Calculated properties

Formula & Method & r(C···H) of the scissile bond in the transition structure [Å] & d$_{TS}$(H-O), forming bond [Å] & Modulus of the imaginary harmonic frequency of the transition structure on a rigid slab [cm-1] & net atomic Bader charges summed over the adsorbate in the transition state [e] & Zero-point energy correction to the forward activation energy [eV] \\
\hline
cyclo[C(CHCH)CCHCHCHCH](ads) + O(ads) → cyclo[C(CHCH)CCCHCHCH](ads) + OH(ads) on Mo(321) & rev-vdW-DF2 & 1.53 & 1.27 & 1479 & -3.11 & -0.10 \\
surface reaction CH$_{3}$C(CH$_{2}$)CHC(CH$_{2}$)CH$_{2}$(ads) + O(ads) → CH$_{3}$C(CH)CHC(CH$_{2}$)CH$_{2}$(ads) + OH(ads) on Ru(10$\bar{1}$5) & rev-vdW-DF2 & 1.57 & 1.25 & 1643 & -1.37 & -0.20 \\